Crystal & Space group & System & Theory & Remark & Surface energy σ [J m-2] \\
\hline
trigonal BiGeTaO$_{6}$ & P312, No. 149 & (0001) slab & r2SCAN & - & 0.59 \\
orthorhombic GeS$_{2}$ & I2$_{1}$2$_{1}$2$_{1}$, No. 24 & (114) slab & r2SCAN+rVV10 & - & 0.53 \\
triclinic VO$_{2}$(OH) & P-1, No. 2 & (121) slab & r2SCAN+U+rVV10 & perhaps lowered by a distortion & 0.46 \\
tetragonal ordered GaSb$_{0.2}$As$_{0.8}$ & I-4, No. 82 & (312) slab & r2SCAN+rVV10 & - & 0.81 \\
Mg8Bi7 & P-3m1 & (0001) surface & r2SCAN+rVV10 & - & 0.29 \\
cubic CsVN$_{2}$ & Fd-3m, No. 227 & (331) slab & r2SCAN & may be polar & 1.29 \\
Zn3Al6SiP4Se8 & I-4 & (112) surface & r2SCAN & - & 0.76 \\
orthorhombic Y$_{3}$Si$_{4}$ & Cmcm, No. 63 & (010) slab & r2SCAN+rVV10 & - & 1.17 \\
γ-MoC & P-6m2, No. 187 & (10-10) slab & r2SCAN & - & 3.10 \\
orthorhombic Pt$_{5}$Ga$_{3}$ & Pmma, No. 51 & (111) slab & r2SCAN & - & 1.38 \\
Sr2NiNbO6 & I4/m & (100) surface & r2SCAN & - & 1.29 \\
orthorhombic CaRh$_{3}$Si$_{2}$ & Imma, No. 74 & (101) slab & r2SCAN & - & 1.75 \\